DFT results

Ir(111), with a quarter layer of O in fcc hollows (2×2), C atom (bonded to 3 H and N; one of 3 alike) of intact adsorbed NMe3, coverage 0.98 per nm² by r²SCAN ΔSCF on r²SCAN+rVV10 geometries (remark: its lab check passed, but had no case like this) → Fermi-referenced C 1s XPS binding energy calibrated to a single measured peak 285.05 eV
the gas-phase reaction P(OtBu)3 → P(OH)(OtBu)2 + Me2C=CH2 by ωB97M-V//PBE0-D3(BJ) (remark: not checked against measurements) → HTS − H_reactants at 298 K, single step 211.1 kJ/mol, Δ‡G (one step, 298 K, 1 bar) 206 kJ/mol, Δ‡G (one step, 500 K, 1 bar) 203 kJ/mol, Δ‡G (one step, 700 K, 1 bar) 201 kJ/mol
Ti(N(CH3)2) adsorbed on Si/Ti-terminated Ti5Si3(0001) by rev-vdW-DF2 (remark: this method missed its lab check; the program warned about an electronic state) → E_form using solid Ti and CH4, NH3 and H2 gases as references 0.24 eV
amorphous Al2O3 with 7.2 OH per 100 Å² of surface, reaction [C4H9O3P]H* + MoOCl4 → [C4H9O3P]MoOCl3* + HCl at a full inhibitor layer of butylphosphonic acid (bound by BuPO3H2 + OH* → PC4H10O3* + H2O; 5.4 per nm²), less one molecule per cell,, 1.11 nm² slab cell, gas phase at 10 Pa by transition-state theory on optB88-vdW//r²SCAN+rVV10 (remark: not checked against measurements; a chelated product may be lower; one patch of a glass that a learned potential made; the reference layer relaxed to a lower form; the slab has a lower form; with estimated vibrations) → log10 of the reverse rate constant in s⁻¹ at 400 °C 6.9
gaseous GeH3(SH), name: (sulfanyl)germane by ωB97X-D3(BJ) → net atomic charge of germanium in the Hirshfeld scheme 0.27 e, Hirshfeld net atomic charge of each hydrogen atom bonded only to the central germanium atom -0.06 e, Hirshfeld charge on the SH ligand -0.11 e
N on O's site in amorphous In-Ga-Zn oxide (In:Ga:Zn = 2:1:2), at an O site originally bonded to Zn at 1.88 Å, Ga at 2.07 Å, In at 2.16 Å, In at 2.34 Å, Fermi level at the conduction band minimum, against ½N2 and ½O2 by HSE (remark: a learned potential made the glass; not checked against measurements, and a related check on crystals missed; one site in one model) → formation energy in charge state +1 5.37 eV, formation energy in charge state -1 3.95 eV
beta-Si3N4 (P6_3/m, hexagonal), O interstitial next to an O-for-N substitution (O_i–O_N), defect charge 0, S = 1/2, N position (3 × Si, d_avg = 1.73 Å), ~Cs point symmetry by HSE → net spin magnetization summed over all N sites 0.36 electrons, net spin magnetization summed over all O sites 0.65 electrons, net spin magnetization summed over all Si sites -0.01 electrons
orthorhombic intermetallic HfAl (Cmcm, orthorhombic), Hf lattice sites left vacant at random, c = 6.2/100 per lattice site, or 12% relative to Hf sites only, static ions, directional average by PBEsol + Kubo-Greenwood (remark: not checked against measurements) → residual resistivity ρ0 140 μΩ·cm, residual resistivity per unit defect concentration 22 μΩ cm per % of sites
reaction Ru(acac)2* → Ru(CH3C(O)CC(CH3)O)(acac)* + H* on Al-terminated RuAl(100), acac: acetylacetonate by optB88-vdW//rev-vdW-DF2 (remark: the same calculation in rev-vdW-DF2 missed its lab check; the barrier may be too low, as DFT didn't follow the whole path) → activation energy from the adsorbed reactant 2.06 eV
amorphous 3:1:2 indium-gallium-zinc oxide, Zn atom (neighbours O at 2.02, 2.06, 2.09, 2.17 and 2.19 Å; H at 1.92 Å; nearest metal Ga at 2.84 Å; 1.92 Å from the defect) at interstitial H (charge 0; as H on metal; nearest metals Zn at 1.9 Å, In at 2.0 Å, Ga at 2.6 Å, In at 2.9 Å and Zn at 3.0 Å) by HSE06 on r²SCAN geometries (remark: a learned potential made the glass; the structure isn't a minimum in HSE06; the isotropic part lacks core polarization; this form is never the stable one in HSE06) → a_iso(⁶⁷Zn) -39.2 MHz, principal value of A(⁶⁷Zn) with the smallest magnitude -28.5 MHz, ⁶⁷Zn hyperfine tensor eigenvalue of second-largest magnitude -40.6 MHz, zinc-67 principal hyperfine parameter A of largest magnitude -48.5 MHz
CO adsorbed on Pt(111), lateral cell area: 1.29 nm² by rev-vdW-DF2 → adsorption energy per adsorbate averaged over the adlayer, 13.2 per square nanometre, negative if bound -1.26 eV, adsorption energy per adsorbate averaged over the adlayer, 14.8 per square nanometre, negative if bound -1.12 eV
aqueous-phase [Ru(C2H3O3)(H2O)4]2+, octahedral, doublet, ligand bound by 1 alcohol OH and 1 carboxyl O, protonated at coordinated alcohol O; ligand, in any protonation state: glycolate by B3LYP-D4/C-PCM with no outer waters → O–H bond length for the most positively charged H 0.974 angstrom, ZPE 420.5 kJ/mol, number of atoms coordinated to Ru 6
ScCl3 + SiH3 → ScCl2 + SiH3Cl (abstraction, gas phase) by transition-state theory with Eckart tunneling on r²SCAN-D4//ωB97X-D3(BJ) (remark: not checked against measurements; in ωB97M-V at 300 °C it's limited by the products' separation, so only an upper bound; overstated, as the saddle lies below the reactants) → log10 of the bimolecular rate constant in cm³/(molecule·s) at 100 °C (high-pressure limit) -19.2, log10 of the bimolecular rate constant in cm³/(molecule·s) at 200 °C (high-pressure limit) -17.2, log10 of the bimolecular rate constant in cm³/(molecule·s) at 300 °C (high-pressure limit) -15.9, log10 of the bimolecular rate constant in cm³/(molecule·s) at 400 °C (high-pressure limit) -15.0
8-formula-unit SrTiO3 perovskite supercell with 4 La substituted for Sr and 4 Ga for Ti, one SQS supercell relaxed to zero stress, P1 symmetry, pseudocubic a ≤ b ≤ c by r²SCAN+rVV10 (remark: not checked against measurements; omits the quantum motion that keeps real SrTiO3 non-polar; includes local shifts around the defects) → average polar shift of Ti in the a direction 0.014 angstrom, average b-axis polar displacement of titanium atoms 0.012 angstrom, mean Ti polar displacement along the c axis 0.012 angstrom
dehydrated amorphous SiO2 surface exposing strained silicon atoms and bearing 1.4 free OH groups per square nanometer, C atom (in C3H7O; bonded to 3 H and C; one of 2 alike) of reacted iPrOH (split into C3H7O (on Si) and H (on O)), surface coverage 0.69 nm⁻² by r²SCAN ΔSCF on r²SCAN+rVV10 geometries (remark: its lab check passed, but had no case like this; one small patch, and a learned potential made the glass; the surface is metastable, as it has a lower form; other products may be lower) → BE(C 1s) relative to E_vac of the surface prior to adsorption (single-line experimental calibration) 290.39 eV
gas-phase AlBr3(CO) fragmenting into AlBr2(CO) and atomic bromine by PBE0-D3(BJ)//ωB97X-D3(BJ) (remark: not checked against measurements) → ΔE_diss(0 K) 4.11 eV